Simulation summary

With rev-vdW-DF2, we obtain for HfCpNCl2 adsorbed on Hf/N-terminated HfN(100) (remark: the program warned about an electronic state) a closest Hf(ads)–N(surf) contact of 2.28 Å, a shortest bond between an Hf atom of the adsorbate and an Hf atom of the surface of 3.05 Å, a closest C(ads)–Hf(surf) contact of 2.80 Å, a closest Cl(ads)–Hf(surf) contact of 2.52 Å, a closest N(ads)–Hf(surf) contact of 1.94 Å and a maximum Hf-C bond length within the adsorbate of 2.65 Å.